DFT results

amorphous-phase CaMgSi₂O₆, reaction Si-O + H2O → Si-OH + H-O of one molecule with one Si-O bond, attack on the Si of one SiO5 unit, at a 1.91 Å bond selected for a low-lying product, leaving O shared by 2 Si and 1 Mg at 93° and 138° to that bond; r2SCAN on r2SCAN+rVV10 geometries (remark: the same calculation in r2SCAN+rVV10 missed its lab check on reaction energies; a learned potential made the glass; other bonds change too; the search is unsure in glasses with a metal); product-state energy with the free molecule plus empty glass as the zero of energy (negative = more stable): -0.84 eV
bare Mo(110), reaction MoCp2H2 → C10H11Mo* + H* (by C-H scission; MoCp2H2 = bis(cyclopentadienyl)dihydridomolybdenum) at a full inhibitor layer of acetic acid (bound by AcOH → C2H3O* + O* + ½ H2; 3.9 per nm²), less one molecule per cell,, 1.54 nm² cell; rev-vdW-DF2//r2SCAN+rVV10 (remark: not checked against measurements; a spectator ligand has slipped on or left its metal; no path to this product was searched; the inhibitors move aside, over an unknown barrier); reaction energy before product desorption, relative to the separated reactants: -1.09 eV
low-cristobalite SiO₂(101) with 4.9 single silanol groups per square nanometre, reaction O-Ru(C5H5)* + HCOOH → O-Ru(O2CH)* + CpH (co-reactant's ligand exchange; following O-H* + RuCp2 → O-Ru(C5H5)* + CpH; the grafted Ru is bonded to one O and one OH of the surface), surface supercell of 1.63 nm²; rev-vdW-DF2//r2SCAN+rVV10 (remark: not checked against measurements; other bonds change too); reaction energy with both reactants and products at infinite separation: 1.96 eV
the reaction cyclo[C(C(CH2)(CH3))CHCHC(CH2)CHCH]* + O* → cyclo[C(C(CH)(CH3))CHCHC(CH2)CHCH]* + OH* on Ru(0001); RPBE//rev-vdW-DF2 (remark: not checked against measurements); surface reaction energy ΔE, each adsorbate in its own cell: 0.45 eV
pristine RuAl(110) surface, etch step ClF3(g) → Cl (on 1 Al and 2 Ru) + F (on 1 Al and 2 Ru) + F (on 1 Ru) + F (on 2 Al) (ClF3 breaking its Cl-F bond), cell area 1.00 nm²; rev-vdW-DF2//r2SCAN+rVV10 (remark: not checked against measurements; its electronic state is in doubt; r2SCAN+rVV10's magnetism here may be an artefact); E(product) − E(separated reactants): -9.36 eV
clean W(110), reaction Mo(MeCp)(CO)2(NO) → O* + C8H7MoNO2* (Mo(MeCp)(CO)2(NO) = dicarbonyl(methylcyclopentadienyl)(nitrosyl)molybdenum) at a full inhibitor layer of acetylacetone (enol) (bound by Hacac → C5H7O2* + ½ H2; 2.7 per nm²), supercell area of 1.48 nm²; r2SCAN+rVV10 (remark: not checked against measurements; a spectator ligand has slipped on or left its metal); reaction energy before product desorption, relative to the separated reactants: -1.70 eV
CH₃NC(CH₃)NCH₂* → CH₃NC(CH₃)NCH* + H* on Ru/Si-terminated RuSi(110) with the CsCl structure; RPBE//rev-vdW-DF2 (remark: not checked against measurements); surface reaction energy ΔE, each adsorbate in its own cell: 0.71 eV
reaction HCl* + O* → OH* + Cl* on Si-terminated C49-TiSi2(021) (axes a < c < b); rev-vdW-DF2 (remark: not checked against measurements); surface reaction energy ΔE, each adsorbate in its own cell: -1.26 eV
otherwise H-covered 4H-SiC(0001) with bilayer steps, reaction CH3* + H* → CH2* + H2(g) (elimination from an adsorbed fragment; the group's H leaves with the other site's H, and its C atom bonds to that site) at an atom of a step's edge and a top atom bonded to it (C-CH3 and Si-H), 2.62 nm² cell; rev-vdW-DF2//r2SCAN+rVV10 (remark: not checked against measurements); energy change of reaction, final state = separated products: 2.23 eV; energy of reaction to the adsorbed products (desorption not included): 2.19 eV; desorption energy of the gaseous product: 0.04 eV
a-HfO₂ with a surface OH coverage of 6.7 per nm², reaction [C6H6N]* + HfI4 → I* + [C6H6N]HfI3 at a full inhibitor layer of aniline (bound by aniline + OH* → C6H6N* + H2O; 4.2 per nm²), less one molecule per cell,, supercell area of 1.19 nm²; HSE06-D3(BJ)//r2SCAN+rVV10 (remark: not checked against measurements; one patch of a glass that a learned potential made); reaction energy to the fully separated products, referenced to the separated reactants: 0.04 eV
the reaction AlH2Cl* → AlHCl* + H* on Al-terminated γ-TiAl(110); RPBE//rev-vdW-DF2 (remark: this method puts whole depositions too far uphill; a bond is so stretched that an adsorbate may be little more than its pieces); surface reaction energy ΔE, each adsorbate in its own cell: -0.29 eV
AlH(CH₃)F(a) → Al(CH₃)F(a) + H(a) on IrAl(110)-Al/Ir; optB88-vdW//rev-vdW-DF2 (remark: this method puts whole depositions too far uphill; a bond is so stretched that an adsorbate may be little more than its pieces); surface reaction energy ΔE, each adsorbate in its own cell: 0.05 eV
Ir(111) with a terrace Br density of 1.0 per nm², etch step *Ir + *Br → IrBr(g) (the Ir is an adatom, and takes Br from the terrace), cell area 1.02 nm²; RPBE//r2SCAN+rVV10 (remark: not checked against measurements; its electronic state is in doubt); ΔE_rxn before desorption of the products: -0.46 eV; E(adsorbed product, lowest form found) − E(reactant state): -1.19 eV
reaction Nb(N(CH3)2)2* → Nb(CH3NCH2)(N(CH3)2)* + H* on Si-terminated NbSi2(10-12); rev-vdW-DF2 (remark: this method puts whole depositions too far uphill); surface reaction energy ΔE, each adsorbate in its own cell: -0.10 eV
the reaction SiClN(CH3)2* → N(CH3)2* + SiCl* on Ni-terminated δ-Ni2Si(100) (axes b < a < c); r2SCAN+rVV10//rev-vdW-DF2 (remark: not checked against measurements); surface reaction energy ΔE, each adsorbate in its own cell: 0.55 eV
reaction Ni(EtCp)2* → Ni(cyclo[C(CHCH3)CHCHCHCH])(EtCp)* + H* on Al/Ni-terminated NiAl(110); RPBE//rev-vdW-DF2 (remark: this method puts whole depositions too far uphill); surface reaction energy ΔE, each adsorbate in its own cell: 1.04 eV
CH₂CHC(O)CHCC(a) → CHCHC(O)CHCC(a) + H(a) on the Rh(211) facet; RPBE//rev-vdW-DF2 (remark: not checked against measurements); surface reaction energy ΔE, each adsorbate in its own cell: 0.13 eV
Si(100)-(2×1), with one H on each dimer atom, reaction Si-H* + Hacac → Si-acac* + H2 (Hacac = acetylacetone (enol)), 1.18 nm² cell; optB88-vdW//r2SCAN+rVV10 (remark: not checked against measurements); reaction energy before product desorption, relative to the separated reactants: -0.69 eV; reaction energy to the fully separated products, referenced to the separated reactants: -0.58 eV; desorption energy of the gaseous by-product: 0.10 eV
Ta(HBr)(NH₂)Br₃* → Ta(NH₂)Br₃* + HBr* on TaN(101̄1) (ε phase, N-term.); rev-vdW-DF2 (remark: this method puts whole depositions too far uphill); surface reaction energy ΔE, each adsorbate in its own cell: -0.96 eV
the reaction CoCp(CO)2* + H* → Co(CO)2* + CpH* on Co/Si-terminated CoSi2(110); optB88-vdW//rev-vdW-DF2 (remark: this method puts whole depositions too far uphill); surface reaction energy ΔE, each adsorbate in its own cell: -0.82 eV
a-Si₃N₄ slab terminated by NH₂ (4.3 nm⁻²) and NH (4.3 nm⁻²), reaction N-H* + SiH4 → N-SiH3* + H2, supercell area of 1.16 nm²; ωB97M-V//r2SCAN+rVV10 (remark: not checked against measurements; its edge-sharing tetrahedra may be unusually reactive; one patch of a glass that a learned potential made; the slab has a lower form); reaction energy before product desorption, relative to the separated reactants: -0.71 eV; reaction energy to the fully separated products, referenced to the separated reactants: -0.61 eV; desorption energy of the gaseous by-product: 0.10 eV
splitting of surface-bound Mo(NH)Cl₄ into surface-bound MoNCl₄ and one hydrogen adatom on the (001) face of beta-Mo₂N terminated by molybdenum and nitrogen; RPBE//rev-vdW-DF2 (remark: this method puts whole depositions too far uphill); surface reaction energy ΔE, each adsorbate in its own cell: 0.27 eV
bare Cu(111), reaction [C4H9S]* + Hf(OtBu)4 → OtBu* + [C4H9S]Hf(OtBu)3* (Hf(OtBu)4 = tetrakis(tert-butoxo)hafnium) at a full inhibitor layer of butanethiol (bound by BuSH → C4H9S* + ½ H2; 6.1 per nm²), less one molecule per cell,, 1.48 nm² cell; optB88-vdW//r2SCAN+rVV10 (remark: not checked against measurements; a product has no bond to the surface, and might desorb; a surface atom is drawn up, over an unknown barrier); reaction energy before product desorption, relative to the separated reactants: 1.07 eV
C₂H₂(a) → CHC(a) + H(a) on the Pt(111) facet; optB88-vdW//rev-vdW-DF2 (remark: not checked against measurements); surface reaction energy ΔE, each adsorbate in its own cell: 0.78 eV